HISS gives FePb [P6/mmm] a density of states N(E) averaged over approximately E_F ± 0.2 eV of 0.306 states/eV per atom, a spin polarisation in the vicinity of the Fermi level of 2.99 % and a largest local magnetic moment (spin contribution) of 3.167 μ_B.

PBEsol+SOC gives Ru3Ni2 [Cmmm] a density of states N(E) averaged over approximately E_F ± 0.2 eV of 1.297 states/eV per atom.

r²SCAN+SOC predicts that Mg2La2Pd [I4/mmm] ((001) in-plane biaxial strain of +3%) (remark: doubtful) has a density of states N(E) averaged over approximately E_F ± 0.2 eV of 0.764 states/eV per atom.

PBEsol gives Nb2MoRu4Cu [P4/mmm] a density of states N(E) averaged over approximately E_F ± 0.2 eV of 0.622 states/eV per atom, a polycrystalline shear modulus in the Voigt-Reuss-Hill approximation of 67.47 GPa, an E_VRH of 186.5 GPa, an elastic stiffness c11 of 400.4 GPa, an elastic stiffness c12 of 141.8 GPa and an elastic stiffness c13 of 244.6 GPa.

HSE12+SOC predicts that half-Heusler CdCuSb has a density of states N(E) averaged over approximately E_F ± 0.2 eV of 0.226 states/eV per atom and an average Fermi velocity of 8.677 10⁵ m/s.

HSE06 predicts that La2AuAg3 [Pmm2] (pressure: 4 GPa) has a density of states N(E) averaged over approximately E_F ± 0.2 eV of 0.658 states/eV per atom.

PBEsol gives VTiCN [R3m] (pressure: 2.5 GPa) a density of states N(E) averaged over approximately E_F ± 0.2 eV of 0.404 states/eV per atom and an average Fermi velocity of 4.458 10⁵ m/s.

LDA (VWN) predicts that P [P2/m] (uniaxially strained by -0.5% along [010]) has a density of states N(E) averaged over approximately E_F ± 0.2 eV of 0.042 states/eV per atom.

LDA gives TaNiSi4 [R-3m] a density of states N(E) averaged over approximately E_F ± 0.2 eV of 0.430 states/eV per atom.

PBEsol gives Cu2GeSTe2 [Imm2] a density of states N(E) averaged over approximately E_F ± 0.2 eV of 0.262 states/eV per atom, a polycrystalline shear modulus in the Voigt-Reuss-Hill approximation of 23.62 GPa, an E_VRH of 63.10 GPa, a ν_VRH of 0.336, a v_L (polycrystal) of 4.056 km s⁻¹ and an aggregate shear-wave velocity V_S of 2.016 km s⁻¹.

HISS gives Y2AgC [R-3m] a density of states N(E) averaged over approximately E_F ± 0.2 eV of 0.779 states/eV per atom and an average Fermi velocity of 3.507 10⁵ m/s.

PBEsol predicts that AgTeF6 [Fm-3m] (+2.4% biaxial strain in the (111) plane, other dimensions held) has a density of states N(E) averaged over approximately E_F ± 0.2 eV of 0.181 states/eV per atom, a strain-induced change in total energy of 5.938 meV/atom and an avg. in-plane stress (+ = tension) of 1.843 GPa.

r2SCAN predicts that PbSiC [Cm] has a density of states N(E) averaged over approximately E_F ± 0.2 eV of 0.304 states/eV per atom.

rVV10 predicts that InScSeTe2 [R-3m] has a density of states N(E) averaged over approximately E_F ± 0.2 eV of 0.198 states/eV per atom.

LAK gives ZrTi2Se6 [P-3m1] (uniaxially strained by -2.4% along [1-100]) a density of states N(E) averaged over approximately E_F ± 0.2 eV of 0.129 states/eV per atom.

PBEsol predicts that Ra2YMoO6 [Fm-3m] ((001) biaxial strain, ε_∥ = +1.5%, ε_⊥ = 0) has a density of states N(E) averaged over approximately E_F ± 0.2 eV of 0.367 states/eV per atom, a strain-induced change in total energy of 7.318 meV/atom and an avg. in-plane stress (+ = tension) of 4.990 GPa.